Calculated properties

compound & space group & case & functional & r2SCAN superconducting critical temperature from the anisotropic Eliashberg equations with any spin–orbit coupling (SOC) correction applied [K] \\
\hline
CaIn & Pm-3m & spin-orbit: if heavy & anisotropic Eliashberg theory in r²SCAN & 0.8 \\
Ti6GeC4As & No. 187 & - & anisotropic Eliashberg theory in r²SCAN & 0.2 \\